| formula | space group | case | theory | remark | result |
|---|---|---|---|---|---|
| MoSi2 | I4/mmm | interstitial N | DFT (r2SCAN) | - | relaxation volume in a 225-site supercell 10.4 Å³; d_min(defect–Si) 1.75 Å; net atomic charge of the N defect atom from Bader analysis -2.16 e |
| NiAl | Pm-3m, no. 221 | [010]-oriented step edge on the aluminum-terminated (100) face, unreconstructed monolayer-high step on vicinal (301) with 8.6 Å wide terraces, second most favorable edge termination in PBEsol at the midpoint of the chemical potential range, 6-fold Al as its least coordinated atom, 0.5 extra Al atoms per step repeat over bulk plus terraces, at the 12-fold coordinated Al atom with a 2.98 Å bond cutoff | DFT-PBEsol | - | outward relaxation perpendicular to the vicinal surface relative to the bulk-terminated position -0.14 Å; average relative bond-length change Δd/d_bulk -1.6 % |
| gas-phase release of a singly charged oxygen cation from SeO2Br2⁺ to form SeOBr2 | - | - | ωB97M-V//ωB97X-D3(BJ) | not checked against measurements; the ion is at best metastable | ΔE_diss(0 K) 4.98 eV |
| β-phase Si3N4(0001) with surface group densities of 6.0 nm⁻² (NH2) and 6.0 nm⁻² (NH) | - | reaction N-H* + Hf(OtBu)4 → N-Hf(OtBu)3* + tBuOH (first ligand exchange), 1.50 nm² simulation cell | transition-state theory on ωB97M-V//r2SCAN+rVV10 | r2SCAN+rVV10 missed its lab check on barriers | common logarithm of the rate constant in s⁻¹ for the adsorbed reactant to cross the barrier at 100 °C 3.1; common logarithm of the rate constant in s⁻¹ for the adsorbed reactant to cross the barrier at 200 °C 5.1; common logarithm of the rate constant in s⁻¹ for the adsorbed reactant to cross the barrier at 300 °C 6.5; common logarithm of the rate constant in s⁻¹ for the adsorbed reactant to cross the barrier at 400 °C 7.4 |
| substrate-free alpha-Al2O3 film (R-3c corundum) with (01-12) orientation and 8 layers of cations | - | HCl adsorbed on both surfaces at 1 per 24 Å² each, indexed to lattice parameters 4.8, 4.8 and 13.0 Å | r2SCAN+rVV10 | not checked against measurements | mean bond length in cation plane 1 from each surface, averaged over both sides 1.924 Å; mean bond length in cation plane 2 from each surface, averaged over both sides 1.905 Å; mean bond length in cation plane 3 from each surface, averaged over both sides 1.894 Å; mean bond length in cation plane 4 from each surface, averaged over both sides 1.899 Å |
| amorphous In-Ga-Zn oxide (In:Ga:Zn = 10:1:1) | - | In atom (bonded to 6 O at 2.15 to 2.27 Å), defect-free, quenched sample 1 | LAK on r2SCAN geometries | such values missed their lab check, which had only other elements; a learned potential made the glass | C_Q(¹¹⁵In) 99 MHz |
| the gas-phase dissociative electron attachment e⁻ + MoO2(Me-amd) → MoO(Me-amd) + O⁻ | - | Me-amd: N,N'-dimethylacetamidinato | B2GP-PLYP-D3(BJ)//ωB97X-D3(BJ) | not checked against measurements | thermochemical threshold at 0 K 5.73 eV |
| a-In-Ga-O (cation ratio In:Ga = 1:1) | - | In atom (bonded to 5 O at 2.06 to 2.27 Å), quenched structure 4, no defects | HSE06 on r2SCAN geometries | such values missed their lab check, which had only other elements; a learned potential made the glass; the sign means little, as η is near 1 | C_Q(¹¹⁵In) 141 MHz |
| HfO2 (polar orthorhombic Pca2₁) doped with Sr on 3.12% of the cation sublattice and charge-balanced by vacancies on 1.56% of O sites | - | (111) film, -3% biaxial strain, Hf31SrO63 SQS cell, homogeneous polarization switching via the tetragonal phase | DFT (LDA) | the same calculation in r2SCAN+rVV10 missed its lab check; the tetragonal structure is no minimum here, so the path may pass by others; real films switch at far lower fields | ideal coercive field from the steepest point of the switching energy profile, forward 17.0 MV/cm; backward intrinsic coercive field (maximum-slope estimate from the switching path) 14.0 MV/cm |
| monoclinic HfO2 | - | Sr incorporated on the Hf sublattice (Sr_Hf), total magnetic moment 2 μB for q = +2 and 1 μB for q = +1, metastable configuration at q = +1 | DD-r2SCAN | the host itself traps this carrier about as well | trap level E_t − E_v (+2/+1) 0.92 eV; trap depth E_c − E_t (+2/+1) 5.66 eV |
| amorphous InGaZnO4 of low density (4.75 g/cm³) | - | O atom (bonded to 1 Ga and 2 Zn; 3.91 Å from the defect) at an O vacancy (charge +2; the missing O was bonded to 2 In and 1 Zn; nearest metals Zn at 2.4 Å, Zn at 2.8 Å, In at 2.9 Å, Ga at 3.9 Å and Zn at 4.0 Å) | HSE06 on r2SCAN geometries | such values missed their lab check; a learned potential made the glass; includes a lasting rearrangement of the glass | ¹⁷O quadrupole coupling C_Q (eQV_zz/h) 4.20 MHz |
| adsorbate-free monoclinic ZrO2(-111) surface | - | ordered monolayer of the phosphonic acid C4H11O3P (R-PO(OH)2 → RPO3H* + H*, R = butyl, H* on a surface anion), 2.25 molecules/nm², 1 per cell | BEEF-vdW on rev-vdW-DF2 geometries | this kind of calculation missed its lab check; such changes were mostly too negative; protons moved, so the layer isn't quite the equation's product | vacuum level shift ΔE_vac on coating, excluding band bending -0.93 eV |
| bare W(110) | - | surface W atom (bonded to 10 W, and to Cl of the adsorbate; level with the adsorbate-free surface's top heavy atom; one of 3 alike) beside reacted SiMe3Cl (split into C3H9Si (on W) and Cl (on W)), coverage 0.88 per nm² | r2SCAN on r2SCAN+rVV10 geometries | other products may be lower | ground-state partial charge on W from Bader analysis 0.09 e; Bader charge on W in the core-hole state, including the charge of the hole -0.47 e |
| clean Ru(0001) | - | reaction C2H5S* → C2H4 + SH* at a full inhibitor layer of ethanethiol (bound by EtSH → C2H5S* + ½ H2; 6.3 per nm²), 1.57 nm² periodic slab model | RPBE//r2SCAN+rVV10 | r2SCAN+rVV10 missed its lab check on layers' densities and losses; a higher saddle may lie on the way; the path was followed in a higher electronic state; the saddle covers only part of the step | activation barrier 1.39 eV |
| clean TiN(100) surface with an adsorbed Cu_2 cluster | - | most stable horizontal arrangement | r2SCAN+rVV10 | - | shortest Cu-Cu distance in the cluster 2.27 Å; minimum distance to surface N atoms 1.92 Å; sum of the Bader charges of the cluster atoms -0.12 e; total Hirshfeld spin moment of the cluster 0.0 μB; E_adh, frozen free-cluster reference (positive = bound) 2.81 eV |
| OsSi | Pm-3m, no. 221 | Os self-interstitial (Os_i), osmium split-interstitial pair centered on an osmium lattice site, approx. ⟨01-1⟩-oriented | PBEsol + dilute-defect thermodynamics with r2SCAN vibrations | not checked against measurements; uses lower magnetic states in which it wasn't relaxed | log₁₀ of the thermal-equilibrium defect concentration per lattice site at 400 °C at exact stoichiometry -58.6; lg c_d at thermal equilibrium, 400 °C, +0.2 at.% Os off stoichiometry, c_d per lattice site -52.2; lg c_d at thermal equilibrium, 400 °C, +0.2 at.% Si off stoichiometry, c_d per lattice site -64.9 |